DFT results

1. clean Si(001)-(2×1) surface, band of the Ge-Si stretch of SiH3 bonded to Ge (mixed with the motion of the slab's own bonds; one mode per cell) at the reacting site after the step SiH4(g) → SiH3* + H* (at neighbouring atoms of two dimers in one row (bare Ge and bare Ge)), cell covering 2.4 square nanometres: PBEsol (remark: not checked against measurements; the product may have lower forms; rough, from few k-points) infrared band strength per cell, summed over the two in-plane axes 0.7 km/mol